Computed values

| Formula | Space group | Case | Theory | Remark | Result |
|---|---|---|---|---|---|
| 4H-carborundum | - | point defect F_i, 4H structure, net charge +1 | r2SCAN | such values missed their lab check | initial-state shift in C 1s core-electron binding energy (ΔCEBE) from its perfect-crystal value, for a single atom 1.5 Å from the defect center 2.30 eV; initial-state shift in C 1s core-electron binding energy (ΔCEBE) from its perfect-crystal value, for a single atom 2.3 Å from the defect center 0.20 eV; initial-state shift in C 1s core-electron binding energy (ΔCEBE) from its perfect-crystal value, for a single atom 2.6 Å from the defect center 0.39 eV; initial-state shift in C 1s core-electron binding energy (ΔCEBE) from its perfect-crystal value, for a single atom 2.7 Å from the defect center 0.44 eV; C 1s binding-energy shift from the defect-free crystal in the initial-state approximation (average of 2 atoms 2.9 Å from the defect center) 0.52 eV; initial-state shift in C 1s core-electron binding energy (ΔCEBE) from its perfect-crystal value, for a single atom 3.2 Å from the defect center 0.51 eV |
| cubic carbon (C) | #227 | (H_i + Ge_C) complex, net charge +1 e | r2SCAN | such values missed their lab check | initial-state C 1s core-level binding energy shift relative to the pristine crystal for an atom 2.2 Å from the defect center (2nd highest value among 3 inequivalent site types at that distance) 1.05 eV; initial-state C 1s ΔBE referenced to the defect-free host (1 atom, distance to defect center 2.2 Å, algebraic maximum over 3 nonequivalent sites at that distance) 1.30 eV; initial-state shift in C 1s core-electron binding energy (ΔCEBE) from its perfect-crystal value, for a single atom 2.4 Å from the defect center 1.03 eV; initial-state shift in C 1s core-electron binding energy (ΔCEBE) from its perfect-crystal value, for a single atom 2.7 Å from the defect center 1.14 eV; initial-state shift in C 1s core-electron binding energy (ΔCEBE) from its perfect-crystal value, for a single atom 2.9 Å from the defect center -0.36 eV; initial-state shift in C 1s core-electron binding energy (ΔCEBE) from its perfect-crystal value, for a single atom 3.0 Å from the defect center 1.07 eV |